Formula	Symmetry	Case	Functional	Remark	ΔE_sub [eV]
Rh4NiSi2	R-3m	Al on the Si site (Al_{Si}), substituted fraction x = 1/8	r2SCAN	doubtful: it includes the strain energy of another functional's geometry	0.20
A15 Mo3Ge	-	Zr on the Mo site (Zr_{Mo}), substituted fraction x = 1/24	vdW-DF3-opt2	doubtful: it includes the strain energy of another functional's geometry	-0.55